Simulation summary

At the DFT-r2SCAN level, Ba<sub>5</sub>Pb<sub>3</sub> (I4/mcm) (spin-paired calculation) shows a volumetric mass density of 5.99 g/cm³, a cohesive energy of the solid of 3.07 eV atom⁻¹ and a Fermi-level density of states of 0.21 per eV per atom.

At the DFT-r2SCAN level, Co<sub>3</sub>W<sub>4</sub>N<sub>8</sub> (P6<sub>3</sub>/mmc) shows a net magnetic moment μ of 0.0 Bohr magnetons per atom.

At the DFT-r2SCAN level, AcCuS2 (Pnma) (gap: HSE06, wavelength: 589, thickness: 500) shows a calculated Kane parameter E<sub>p</sub> for the transition across the lowest direct bandgap of 0.18 eV.

According to DFT-PBE, NiB<sub>2</sub>S<sub>2</sub> (P-6m2) (spin-paired calculation) has a shear modulus of 93 GPa and a modulus of elasticity of 228 GPa.

At the r2SCAN+rVV10 level, RuOCl<sub>2</sub>F (P4<sub>2</sub>/mnm) shows a lowest energy among non-FM spin configurations, referenced to FM of -213 meV per magnetic atom.

According to DFT-r2SCAN, Mg2FeH6 (P-3m1) has a net magnetic moment μ of 0.0 Bohr magnetons per atom.

At the HSEsol level, CsBi2Br7 (P-1) shows a net magnetic moment μ of 0.0 Bohr magnetons per atom.

According to DFT-r2SCAN, hexagonal LiSrPO4 (P63) has a volumetric mass density of 3.47 g/cm³, an E<sub>hull</sub> (compound itself excluded from the hull) of 41 meV/atom and a cohesive energy of the solid of 5.49 eV atom⁻¹.

At the HSE06+D3 level, CdHfBr<sub>6</sub> (R3) shows a calculated band gap of 4.0 eV.

According to r2SCAN+rVV10, CoMoTeO<sub>6</sub> (P2<sub>1</sub>2<sub>1</sub>2) has a ΔH<sub>f</sub> of -1.6 eV atom⁻¹.

According to LAK, BaMg2P2 (P-3m1) has a volumetric mass density of 3.25 g/cm³ and an E<sub>hull</sub> (compound itself excluded from the hull) of -112 meV/atom.

At the DFT-r2SCAN level, TlCdICl<sub>2</sub> (Pnma) shows a shear modulus of 9 GPa and a modulus of elasticity of 23 GPa.

According to r2SCAN+rVV10, Tl<sub>2</sub>PtI<sub>6</sub> (P2<sub>1</sub>/c) has a calculated band gap of 0.8 eV.

At the DFT-r2SCAN level, YMgAu (P-62m) shows a net magnetic moment μ of 0.0 Bohr magnetons per atom.

At the DFT-r2SCAN level, tricobalt phosphide (Co<sub>3</sub>P) (Cmcm) shows a largest atom-resolved magnetic moment of 1.57 μB, a magnetization of 0.00 T, a spin polarization ratio at the Fermi energy (absolute value) of 0.0 % and a lowest energy among non-FM spin configurations, referenced to FM of -7 meV per magnetic atom.

According to r2SCAN+U, Fe2Mo2O9 (Immm) has a net magnetic moment μ of 0.0 Bohr magnetons per atom.

According to DFT-PBE, Sc3Hf (Pm-3m) has a volume per atom of 24 Å³ per atom.

At the DFT-r2SCAN level, FeVO3 (Pna21) shows a ΔH<sub>f</sub> of -2.2 eV atom⁻¹.

At the DFT-PBE level, Cu<sub>2</sub>MoO<sub>4</sub> (I4<sub>1</sub>/amd) shows a volume per atom of 16 Å³ per atom.

According to r2SCAN+rVV10, MnOF3 (P42/mnm) has a ΔH<sub>f</sub> of -2.0 eV atom⁻¹.

At the r2SCANh level, NaAc3SnS7 (P63) shows a calculated minimum direct band gap of 3.44 eV, a calculated energy gap including spin-orbit interaction of 3.25 eV, a volumetric mass density of 5.63 g/cm³ and an E<sub>hull</sub> (compound itself excluded from the hull) of -27 meV/atom.

At the DFT-r2SCAN level, thallium hexafluorogermanate (Tl<sub>2</sub>GeF<sub>6</sub>) (Fm-3m) shows a volume per atom of 17 Å³ per atom.

At the DFT-r2SCAN level, scandium niobate (ScNbO<sub>4</sub>) (Pnc2) shows a ΔH<sub>f</sub> of -3.3 eV atom⁻¹.

According to r2SCAN+rVV10, AgBi2O2I3 (P21/m) has a ΔH<sub>f</sub> of -0.9 eV atom⁻¹.